First-principles data

compound & case & theory & remark & result \\
\hline
t-Hf₀.₂₅Zr₀.₇₅O₂:Sr (P42/nmc) with 3.12% Sr on the cation sublattice and 1.56% charge-compensating V_O on the O sublattice & stress-free, one quasi-random Zr24Hf7SrO63 cell & r2SCAN meta-GGA & not checked against measurements; the tetragonal cell is distorted, and is tetragonal only on average & calculated VBM–CBM gap (counting any defect levels) 4.5 eV \\
monoclinic (P21/c) ZrO2 with Ce on 12.5% of the cation sites, with the dopants clustered on neighbouring sites & stress-free, Zr28Ce4O64 cell & HSE06 on r2SCAN+rVV10 geometries & not checked against measurements & calculated VBM–CBM gap (counting any defect levels) 4.0 eV \\
tetragonal (P42/nmc) ZrO2 with Sc on 6.25% of the cation sites and compensating vacancies on 1.56% of the O sites & clamped to the polar phase's (111) plane at -3% biaxial strain, in its own lowest orientation, one quasi-random Zr30Sc2O63 cell & r2SCAN+rVV10 & not checked against measurements; the tetragonal cell is distorted, and is tetragonal only on average & calculated VBM–CBM gap (counting any defect levels) 4.3 eV \\
zinc blende Al0.75Sc0.25N with In on 12.5% of the cation sites & stress-free, one quasi-random Al30Sc12In6N48 cell & DFT-LDA & the same calculation in HSE06 missed its lab check & calculated VBM–CBM gap (counting any defect levels) 2.8 eV \\
polar orthorhombic (Pca21) ZrO2 with Al on 6.25% of the cation sites and compensating vacancies on 1.56% of the O sites & (001) film at -3% biaxial strain, one quasi-random Zr30Al2O63 cell, uniform polarization reversal through the tetragonal structure & HSE06 on r2SCAN+rVV10 geometries & - & calculated VBM–CBM gap (at the transition state) 5.2 eV \\
wurtzite AlN co-doped with Ca (4.17% of cation sites) and Ta (2.08% of cation sites) & stress-free, one quasi-random Al45Ca2TaN48 cell & HSE06 hybrid DFT & this method missed its lab check & calculated VBM–CBM gap (counting any defect levels) 4.1 eV \\
Ruddlesden-Popper Ca2ZrO4 & (001) film at 0% biaxial strain, space group Pbca & HSE06 on r2SCAN+rVV10 geometries & not checked against measurements & calculated VBM–CBM gap 5.6 eV \\
polar Pca2₁ ZrO₂ containing Tm on 12.5% of cation sites together with compensating O-site vacancies on 3.12% of O sites & stress-free, one quasi-random Zr28Tm4O62 cell & HSE06 hybrid DFT & not checked against measurements; the polar phase is strongly distorted; 4f levels left out & calculated VBM–CBM gap (counting any defect levels) 5.2 eV \\
tetragonal (P42/nmc) ZrO2 with La on 12.5% of the cation sites and compensating vacancies on 3.12% of the O sites & clamped to the polar phase's (001) plane at 0% biaxial strain, in its own lowest orientation, one quasi-random Zr28La4O62 cell & HSE06 on r2SCAN+rVV10 geometries & not checked against measurements; the tetragonal cell is distorted, and is tetragonal only on average & calculated VBM–CBM gap (counting any defect levels) 5.5 eV \\
antipolar orthorhombic (Pbca) Hf0.5Zr0.5O2 with Ge on 25% of the cation sites & stress-free, one quasi-random Hf12Zr12Ge8O64 cell & HSE06 on r2SCAN+rVV10 geometries & not checked against measurements & calculated VBM–CBM gap (counting any defect levels) 4.8 eV \\
tetragonal polymorph of ZrO₂ (P42/nmc) with cerium replacing 6.25% of the host cations & stress-free, one quasi-random Zr30Ce2O64 cell & HSE06 on r2SCAN+rVV10 geometries & not checked against measurements & calculated VBM–CBM gap (counting any defect levels) 4.3 eV \\
P42/nmc-phase HfO₂ with 3.12% La and 3.12% Sc cation substitution, compensated by vacancies on 1.56% of the O sites & stress-free, one quasi-random Hf30LaScO63 cell & HSE06 hybrid DFT & not checked against measurements; the tetragonal cell is distorted, and is tetragonal only on average & calculated VBM–CBM gap (counting any defect levels) 5.9 eV \\